Computed values

Within ωB97M-V//ωB97X-D3(BJ), gaseous WMe4⁻ (anion of: tetramethyltungsten) is found to have a ground-state 2S + 1 value of 2.

Within r²SCAN, an O atom (bonded to 2 In and 1 Ga; 3.48 Å from the defect) at an O vacancy (charge 0; the missing O was bonded to 2 In and 1 Zn; nearest metals In at 1.3 Å, In at 2.2 Å, Zn at 2.8 Å, Ga at 3.2 Å and In at 3.5 Å) in a-InGaZnO (In:Ga:Zn = 3:1:1) (remark: not checked against measurements; a learned potential made the glass; includes a lasting rearrangement of the glass; with the core hole its sign may differ) is found to have an initial-state O 1s core-level shift (CLS) from the mean O binding energy in the defect-free film of -0.18 eV and an initial-state O 1s core-level shift (CLS) from the same atom's binding energy in the pristine structure of -0.14 eV.

The reaction N2H4 → NHNH2* + H* (dissociative adsorption) on bare Si(100), with buckled dimers (p(2×2)) (1.18 nm² cell) was studied in r2SCAN+rVV10, where its surface-normal dipole of the simulation cell at the TS minus that of the surface before reaction (positive outwards) equals 0.18 e Å, its Hirshfeld atomic charge q of the N reaction center at the transition state equals -0.11 e, its Hirshfeld atomic charge q of the H reaction center at the transition state equals 0.00 e and its change in the cell's outward dipole (with the products adsorbed, from the surface before the step) equals 0.05 e Å.

An In atom (bonded to 5 O; to 6 O without the defect; 2.66 Å from the defect) at an O vacancy (charge +2; the missing O was bonded to 2 In and 2 Zn; nearest metals In at 2.4 Å, Zn at 2.4 Å, Zn at 2.5 Å, In at 2.7 Å and Ga at 3.4 Å) in low-density a-InGaZnO4 (ρ = 5.24 g/cm³) was studied in r²SCAN (remark: not checked against measurements; a learned potential made the glass; without the cell's charged background, about 0.2 eV higher per unit of positive charge; with the core hole its sign may differ), where its initial-state In 1s core-level shift (CLS) from the mean In binding energy in the defect-free film equals 0.52 eV and its initial-state In 1s core-level shift (CLS) from the same atom's binding energy in the pristine structure equals 0.49 eV.

The reaction O-[C4H12NSi]* + HfCp(OMe)3 → O-Hf(C5H5)(OMe)2* + [C4H12NSi]OMe (HfCp(OMe)3 = (cyclopentadienyl)trimethoxohafnium) at a full inhibitor layer of bis(dimethylamino)dimethylsilane (bound by SiMe2(NMe2)2 + H* → SiC4H12N* + C2H7N; 2.1 per nm²) on amorphous SiO2 with 4.1 OH per 100 Å² of surface (1.45 nm² cell) was studied in rev-vdW-DF2//r2SCAN+rVV10 (remark: not checked against measurements; one patch of a glass that a learned potential made; the separated products may be too high; the slab has a lower form), where its reaction energy from the separated reactants to the separated products equals 0.02 eV.

Within LC-ωPBE-D3(BJ)/SMD//B3LYP-D4, Si–O bond cleavage in SiF3-OSi(OSiH3)3 (a cluster model of SiO2) by HF together with H3O⁺ in aqueous solution (3 further explicit waters, etchant at 1 mol/L, its parts already together, associative path) (remark: this method missed its lab check; the change with temperature is unreliable) is found to have a log10 of the per-bond transition state theory rate in s⁻¹ at 80 °C with 1 M preformed etchant complex of 3.4.

Within HSE06 on r2SCAN geometries, an O atom (bonded to 2 In and 2 Ga; 3.97 Å from the defect) at interstitial H (charge -1; as H on metal; nearest metals Ga at 1.7 Å, In at 2.3 Å, Ga at 2.5 Å, In at 2.8 Å and In at 3.1 Å) in amorphous ternary oxide containing indium and gallium in a mole ratio of 1 to 5 (remark: such values missed their lab check; a learned potential made the glass; usually not the lowest form at this charge) is found to have an oxygen-17 quadrupolar coupling C_Q of -3.10 MHz.

Within r2SCAN+rVV10, the etch step *AgBr + *Br → AgBr2(g) (the Ag is an adatom, and takes Br from the terrace) on Ag(111) with 0.9 Br/nm² on the terrace (1.15 nm² cell) is found to have a zero-point energy correction to the barrier height of -0.01 eV.

The reaction HF(g) → HF(surface, split or whole) on rearranged fluorinated (-111)-oriented monoclinic ZrO2 surface with F, after adsorption of 3.0 × 10¹⁴ HF molecules/cm² (1.33 nm² cell) was studied in HSE06//r2SCAN+rVV10 (remark: not checked against measurements; a rebuilt layer, which a real surface needn't reach), where its integral reaction energy at this coverage, averaged from zero coverage equals -0.66 eV and its average reaction energy from 1.5 per nm² to this coverage equals -0.66 eV.

A Ga atom (bonded to 6 O at 1.89 to 2.30 Å; 2.2 Å into the amorphous InGa3Zn2O8 from the interface) in a stack of amorphous HfO2/amorphous InGa3Zn2O8 heterostructure was studied in PBEsol ΔSCF on HSE06 geometries (remark: atoms' shifts narrowly missed their lab check; one small model of the interface), where its Ga 2p core-electron binding energy shift (ΔCEBE), with the a-InGa3Zn2O8 interior average set to zero equals -0.24 eV, its initial-state shift ΔEB of the Ga 2p level relative to its mean in the interior of the amorphous InGa3Zn2O8 equals -0.28 eV and its final-state contribution to the Ga 2p core-level shift relative to the mean line inside the amorphous InGa3Zn2O8 equals 0.04 eV.

Within r²SCAN, an In atom (bonded to 6 O at 2.07 to 2.57 Å) in amorphous ternary oxide containing indium and gallium in a mole ratio of 1 to 1 (defect-free, quenched sample 2) (remark: such values missed their lab check, which had only other elements; a learned potential made the glass; the sign means little, as η is near 1) is found to have a C_Q(¹¹⁵In) of -220 MHz and an asymmetry parameter of the nuclear quadrupole interaction of 0.98.

The band of the antisymmetric Si-C stretch of CH3 bonded to Si (mixed with the rock of CH3 bonded to Si; 2 modes per cell) at the reacting site after the step C-H* + SiMe3(NMe2) → C-SiMe3* + HNMe2 on diamond(111), with one H on each top C atom (0.9 nm² cell) was studied in GGA-PBEsol (remark: the product may have lower forms), where its harmonic band position averaged over modes with intensities as weights equals 644 cm⁻¹.

Ti-doped polar orthorhombic ZrO2 (Pca2₁) with Ti on 12.5% of cation sites ((111) film at -2% biaxial strain, one quasi-random Zr28Ti4O64 cell, single domain, axis 1 the long one and 3 along the polarization as counted from fluorite) was studied in r²SCAN (remark: not checked against measurements), where its d33,f along the film normal equals -5.62 pm/V.

A Cl-for-N substitution (Cl_N) in h-BN in P6_3/mmc was studied in r2SCAN+rVV10 with HSE06 band edges (remark: a charge may not be stable; the host's gap may be too narrow), where its E(1+/0) - E_VBM equals 2.12 eV and its E_CBM - E(1+/0) equals 3.40 eV.

Within r2SCAN+rVV10//rev-vdW-DF2, the CH3C(O)2CHC(C)O* fragmentation step giving CH3C(CH)(O)O* + CCO* on an Ru(10-11) slab (remark: not checked against measurements) is found to have a ΔE_rxn (species adsorbed separately) of -0.06 eV.

Within transition-state theory on r2SCAN+rVV10, the reaction Si-C + H2O → Si-OH + H-C of one molecule with one Si-C bond in hydrogenated amorphous SiCN with 21 atomic percent hydrogen (simulated as Si46N32C26H28) (at one 1.91 Å bond picked for a low product, with the attacked Si bonded to 2 N and 2 C, and the leaving C to 1 H and 3 Si at angles of 84°, 114° and 122° to the bond) (remark: not checked against measurements; the glass is a bond-switching model; no tunnelling or back reaction) is found to have a log10 of the attempt frequency in s⁻¹ at 25 °C, including the zero-point energy factor of 13.3, a log10 of the attempt frequency in s⁻¹ at 400 °C, including the zero-point energy factor of 12.1 and a log10 of the attempt frequency in s⁻¹ at 900 °C, including the zero-point energy factor of 11.7.

Within r²SCAN, an extra Rh atom in amorphous HfO2 (charge 0, mean over cells' lowest sites) (remark: not checked against measurements; a learned potential made the glass; the glass settled further in some cells) is found to have a heat of solution relative to bulk Rh of 2.31 eV and a solution energy relative to an isolated Rh atom of -3.10 eV.

One HCl molecule in glassy phosphosilicate network of composition Si32P4O74 with 0.125 P atoms per Si (at one cell's bottleneck, in a ring of 8 Si and 8 O atoms, centred 1.66 Å from the nearest atom of the undisturbed glass, closest contact H to O 1.91 Å, at the transition state) was studied in r2SCAN+rVV10 (remark: the glass is a bond-switching model; for the intact gas, which may also react with the glass), where its net molecular charge (Bader) equals 0.02 e, its guest molecule bond length equals 1.305 Å, its max. glass-atom displacement equals 1.13 Å and its glass-network distortion energy ΔE_dist equals 1.14 eV.

polar orthorhombic (space group No. 29, Pca2_1) HfO2 containing Mo on 6.25% of cation sites and compensating cation-site vacancies on 3.12% of cation sites (stress-free, one quasi-random Hf29Mo2O64 cell) was studied in HSE (remark: not checked against measurements), where its mean optical dielectric constant equals 4.53.

Within r²SCAN, missing O atom near the interface of amorphous HfO2 with amorphous InGaZn4O7 (1.8 Å into the amorphous InGaZn4O7 from interface 1, total charge 0, reaction: the O vacancy + H2 → 2 H on its cations) (remark: one path at one site in one model; more than one step, with one saddle converged; not checked against measurements) is found to have a reverse energy barrier of 1.14 eV.

B/La co-substituted wurtzite AlN with cation-site fractions of 12.5% B and 12.5% La (stress-free, one quasi-random Al36B6La6N48 cell) was studied in DFT-LDA (remark: the same calculation in r2SCAN+rVV10 missed its lab check), where its ε∞ perpendicular to c equals 5.48 and its εzz^∞ (z ∥ c) equals 5.60.

The band of the N-H stretch of weakly hydrogen-bonded NH bonded to two Si (one mode per cell) at the reacting site before the step N-H* + SiMe3Cl → N-SiMe2Cl* + CH4 on β-Si3N4(0001) with 6.0 NH2/nm² and 6.0 NH/nm² (1.5 nm² cell) was studied in GGA-PBEsol (remark: not checked against measurements; rough, from few k-points), where its infrared intensity per cell, sum of the two in-plane polarizations equals 420 km/mol.

O bound to the Si vacancy in RuSi in Pm-3m (O next to 1 Si) was studied in PBEsol on rescaled r2SCAN geometries (remark: not checked against measurements), where its binding energy of interstitial oxygen to the vacancy excluding ZPE (positive for attraction) equals 0.96 eV and its Eb(O–vacancy) for interstitial O (positive = bound, incl. r²SCAN ZPE) equals 0.98 eV.

Within rev-vdW-DF2, CH2N* → HCN* + H* on Mo(321) is found to have a r(C···H) of the scissile bond in the transition structure of 1.57 Å, a magnitude of the TS imaginary frequency with the slab atoms held fixed of 1082 cm⁻¹, a net adsorbate charge at the transition state from Bader analysis of -1.46 e and a ΔZPE‡ (forward) of -0.17 eV.

Within GGA-PBEsol, the Zr vacancy on the Al/Zr-terminated (10-11) surface of P6/mmm Zr4Al3 (top atoms shifted to the lowest form found in the cut's own cell) (remark: the same calculation in r2SCAN missed its lab check on pure metals' adatoms) is found to have an Em∥, migration barrier in the [010] direction of 1.54 eV and an Arrhenius activation energy for diffusion (formation + migration) in direction [010], stoichiometric material at 300 °C of 2.37 eV.

The reaction Zn* + F* + CH3OH(g) → Zn(OCH3)* + HF(g) at a top Zn atom (originally bonded to 5 F) on ZnF2 (110) (1.65 nm² cell) was studied in r2SCAN+rVV10 (remark: not checked against measurements), where its reaction energy of ligand uptake equals 0.03 eV.

A Hf-for-Mg substitution (Hf_Mg) in rock salt MgO (with the pure elements as reservoirs) was studied in rev-vdW-DF2 with HSE06 band edges (remark: not checked against measurements), where its defect formation energy with EF halfway between the VBM and CBM equals -0.34 eV and its favoured charge state with the Fermi energy at the middle of the band gap equals 2 e.

Within r²SCAN, Ti at the Mo(001)/TiN(001) coincidence interface (one solute atom per 0.79 nm², matched at 8:9 surface cells, rotated by 45°, TiN strained by -0.7% and -0.7%) (remark: this method missed its lab check; an idealized interface, with no sites tried inside the TiN) is found to have a ΔW_sep per solute atom (Rice-Wang), solute on the TiN fracture surface, negative for embrittlement of 3.43 eV and a change in Griffith work of interfacial separation due to the solute, per unit area, solute on the TiN free surface after cleavage of 0.69 J m-2.

an adatom of aluminum on the Al-terminated (210) facet of RuAl in the CsCl structure (ideal cut, lowest-energy termination) was studied in GGA-PBEsol (remark: not checked against measurements; uses lower magnetic states in which it wasn't relaxed), where its effective formation energy with chemical potentials set by the stoichiometric bulk crystal at 300 °C equals 0.29 eV.

an adlayer of CH3O on Si-terminated IrSi(011) (axes b < a < c) (1.57 nm² cell) was studied in optB88-vdW//rev-vdW-DF2 (remark: not checked against measurements; the surface itself rearranges), where its coverage-dependent average formation energy per adsorbate, θ = 6.4 nm⁻², relative to CH4, H2O and H2 in the gas phase equals -0.10 eV, its coverage-dependent average formation energy per adsorbate, θ = 7.6 nm⁻², relative to CH4, H2O and H2 in the gas phase equals 0.09 eV, its coverage-dependent average formation energy per adsorbate, θ = 8.9 nm⁻², relative to CH4, H2O and H2 in the gas phase equals 0.23 eV and its coverage-dependent average formation energy per adsorbate, θ = 10.2 nm⁻², relative to CH4, H2O and H2 in the gas phase equals 0.38 eV.

Within r²SCAN, the asymmetric 35.4° grain boundary (1 -4 1)/(-11 -4 5) (Σ27) in fcc Cu is found to have a distance from the center of the largest interstitial hole to the nearest nucleus of 1.98 Å.

Within RPBE + a Boltzmann size-effect model, hexagonal VSi2 (averaged over orientations, single crystal with fully diffuse surfaces) (remark: not checked against measurements; its bulk resistivity comes from a calculation that missed its lab check) is found to have a resistivity at 295 K for a film thickness of 5 nm of 76.0 μΩ-cm, a resistivity at 295 K for a film thickness of 10 nm of 66.2 μΩ-cm, a resistivity at 295 K for a film thickness of 20 nm of 61.3 μΩ-cm and a resistivity at 295 K for a film thickness of 50 nm of 58.6 μΩ-cm.